{"formula": "amorphous Ga-Zn-O with Ga:Zn = 1:1", "case": "O atom (bonded to 2 Ga and 2 Zn; 3.71 Å from the defect) at an O vacancy holding two H (charge +2; as one H on metal and a hydroxyl; the missing O was bonded to 2 Ga and 1 Zn; nearest metals Zn at 1.7 Å, Ga at 1.8 Å, Ga at 3.0 Å, Ga at 3.1 Å and Ga at 3.6 Å)", "xc": "LAK on r2SCAN geometries", "remark": "such values missed their lab check; a learned potential made the glass; includes a lasting rearrangement of the glass", "¹⁷O quadrupolar coupling constant C_Q [MHz]": 2.78}
{"formula": "amorphous Ga2O3 (a-Ga2O3)", "case": "O atom (bonded to 3 Ga; 2.38 Å from the defect) at interstitial H (charge -1; as H on metal; nearest metals Ga at 1.6 Å, Ga at 1.8 Å, Ga at 2.8 Å, Ga at 2.9 Å and Ga at 3.0 Å)", "xc": "r²SCAN", "remark": "such values missed their lab check; a learned potential made the glass; usually not the lowest form at this charge", "¹⁷O quadrupolar coupling constant C_Q [MHz]": 5.35, "EFG tensor asymmetry": 0.51}
{"formula": "amorphous In-Ga-Zn oxide (In:Ga:Zn = 1:4:1)", "case": "O atom (bonded to 2 In and 2 Ga; 3.28 Å from the defect) at interstitial H (charge -1; as H on metal; nearest metals Ga at 1.6 Å, Zn at 2.7 Å, Ga at 3.1 Å, Ga at 3.2 Å and Zn at 3.3 Å)", "xc": "LAK on r2SCAN geometries", "remark": "such values missed their lab check; a learned potential made the glass; usually not the lowest form at this charge", "¹⁷O quadrupolar coupling constant C_Q [MHz]": -3.00}
{"formula": "amorphous Ga-Zn-O with Ga:Zn = 1:2", "case": "O atom (bonded to 1 Ga and 2 Zn at 1.84 to 1.92 Å), defect-free, quenched sample 6", "xc": "r²SCAN", "remark": "such values missed their lab check; a learned potential made the glass", "¹⁷O quadrupolar coupling constant C_Q [MHz]": 3.80, "EFG tensor asymmetry": 0.50}
{"formula": "amorphous In2O3 (a-In2O3)", "case": "O atom (bonded to 3 In at 2.10 to 2.17 Å), defect-free, quenched sample 7", "xc": "HSE06 on r2SCAN geometries", "remark": "such values missed their lab check; a learned potential made the glass", "¹⁷O quadrupolar coupling constant C_Q [MHz]": 1.97}
{"formula": "amorphous oxide with a metal composition of In:Ga:Zn = 1:2:1", "case": "O atom (bonded to 1 In and 2 Ga; 3.08 Å from the defect) at an O vacancy holding one H (charge -1; as H on metal; the missing O was bonded to 1 In, 1 Ga and 1 Zn; nearest metals Ga at 1.6 Å, Zn at 1.7 Å, In at 2.5 Å, Zn at 3.2 Å and Ga at 3.2 Å)", "xc": "LAK on r2SCAN geometries", "remark": "such values missed their lab check; a learned potential made the glass; metals trap two of the electrons, and in HSE06 such forms are almost never as stable as charge +1", "¹⁷O quadrupolar coupling constant C_Q [MHz]": 5.42}
{"formula": "amorphous Ga-Zn oxide (Ga:Zn = 1:5)", "case": "O atom (bonded to 1 Ga and 2 Zn; 2.85 Å from the defect) at interstitial H (charge -1; as H on metal; nearest metals Zn at 1.5 Å, Zn at 2.0 Å, Zn at 2.7 Å, Zn at 2.8 Å and Zn at 3.0 Å)", "xc": "HSE06 on r2SCAN geometries", "remark": "such values missed their lab check; a learned potential made the glass; usually not the lowest form at this charge", "¹⁷O quadrupolar coupling constant C_Q [MHz]": 5.39}
{"formula": "amorphous oxide with a metal composition of In:Ga:Zn = 1:3:6", "case": "O atom (bonded to 1 In, 1 Ga and 1 Zn; 3.14 Å from the defect) at an O vacancy holding one H (charge +1; as H on metal; the missing O was bonded to 1 In, 1 Ga and 2 Zn; nearest metals Zn at 1.9 Å, Zn at 2.0 Å, Ga at 2.4 Å, In at 2.4 Å and Zn at 2.9 Å)", "xc": "r²SCAN", "remark": "such values missed their lab check; a learned potential made the glass", "¹⁷O quadrupolar coupling constant C_Q [MHz]": 3.39, "EFG tensor asymmetry": 0.09}